Calculations on C18H10I2O2S2 (P2_1/c) with HSE06+D3(BJ) yield a ΔH_f of -0.1 eV atom⁻¹.
With DFT (r2SCAN), we obtain for Sr2AuHg3 (Imm2) a ΔH_f of -0.6 eV atom⁻¹.
Calculations on RhCu5 (C2/m) with DFT-PBEsol yield a ΔH_f of 0.0 eV atom⁻¹.
With RPA@r2SCAN, we obtain for Ti3Pb (Pm-3m) a ΔH_f of -0.1 eV atom⁻¹.
Calculations on BaTi2SnO6 (P4/mmm) with DFT (LDA) (remark: doubtful: it includes the strain energy of another functional's geometry) yield a ΔH_f of -3.1 eV atom⁻¹.
Calculations on NbWTi4Si2C8 (Pm) with DFT (r2SCAN) yield a ΔH_f of -0.2 eV atom⁻¹.
Calculations on ordered GaTe0.25S0.75 (Pm) (P1 chemical order, 39% hetero-pairs) with rev-vdW-DF2 yield a ΔH_f of -0.6 eV atom⁻¹.
With PET-OMat-S (machine-learned potential), we obtain for LiCrTe2 (R-3m) a ΔH_f of -0.4 eV atom⁻¹.
Calculations on MgAgAlSe3 (Cm) with mBEEF yield a ΔH_f of -0.9 eV atom⁻¹.
With SCAN+rVV10, we obtain for CoCu4Al5 (C2/m) (remark: doubtful: it includes the strain energy of another functional's geometry) a ΔH_f of -0.3 eV atom⁻¹.
Calculations on Lu6PtIn2 (P-62m) with PET-OMat-S (machine-learned potential) yield a ΔH_f of -0.5 eV atom⁻¹.
With DFT-PBEsol, we obtain for Bi2Pb2O7 (Fd-3m) a ΔH_f of -1.1 eV atom⁻¹.
With OFR2, we obtain for MgY2Ag (P4/mmm) a ΔH_f of -0.2 eV atom⁻¹.
With hybrid DFT (HSE06), we obtain for CoRh2Se2O2 (Imma) (remark: doubtful: it includes the strain energy of another functional's geometry) a ΔH_f of -0.5 eV atom⁻¹.
Calculations on VRh (P4/mmm) with PET-OMat-S (machine-learned potential) yield a ΔH_f of -0.4 eV atom⁻¹.
With RPA@r2SCAN, we obtain for MnCr5 (Cmmm) a ΔH_f of 0.0 eV atom⁻¹.
Calculations on V2Cr3 (I4/mmm) with DFT-PBEsol yield a ΔH_f of -0.1 eV atom⁻¹.
With PET-OMat-S (machine-learned potential), we obtain for Pd2Se3 (R-3m) (remark: doubtful: it includes the strain energy of another functional's geometry) a ΔH_f of -0.3 eV atom⁻¹.
With SevenNet-l3i5 (machine-learned potential), we obtain for Ti7Ni6 (R-3m) a ΔH_f of -0.4 eV atom⁻¹.
Calculations on GeSb (Pmna) with DFT-PBEsol yield a ΔH_f of 0.2 eV atom⁻¹.
With DFT (r2SCAN), we obtain for CdZnSnSe4 (I-4) a ΔH_f of -0.6 eV atom⁻¹.
Calculations on MnCo5Ga6 (Cmmm) with DFT-PBEsol yield a ΔH_f of -0.3 eV atom⁻¹.
Calculations on In4Hf2WO12 (P1) with SCAN (remark: doubtful: it includes the strain energy of another functional's geometry) yield a ΔH_f of -2.4 eV atom⁻¹.
With RPA@r2SCAN, we obtain for Co2N (P-31m) a ΔH_f of 0.2 eV atom⁻¹.
With WC, we obtain for COSe (R3m) (remark: doubtful: it includes the strain energy of another functional's geometry) a ΔH_f of -0.3 eV atom⁻¹.
With DFT-PBEsol, we obtain for La6Sn3S2 (I4/mmm) a ΔH_f of -1.0 eV atom⁻¹.
Calculations on HfMo2S8 (C2/m) with hybrid DFT (HSE06) (remark: doubtful: it includes the strain energy of another functional's geometry) yield a ΔH_f of -0.5 eV atom⁻¹.
Calculations on CaAgBi (P63/mmc) with DFT (r2SCAN) yield a ΔH_f of -0.6 eV atom⁻¹.
With vdW-DF-C09, we obtain for ordered CdSn0.5Ge0.5PSb (C2) a ΔH_f of 0.1 eV atom⁻¹.
With DFT (LDA), we obtain for ordered Hf0.5Ti0.5SiO4 (I-4m2) (remark: doubtful: it includes the strain energy of another functional's geometry) a ΔH_f of -3.3 eV atom⁻¹.
With WC, we obtain for TiPt (R-3m) (remark: doubtful: it includes the strain energy of another functional's geometry) a ΔH_f of -0.6 eV atom⁻¹.
With DFT-PBEsol, we obtain for InCoF6 (R-3) a ΔH_f of -2.1 eV atom⁻¹.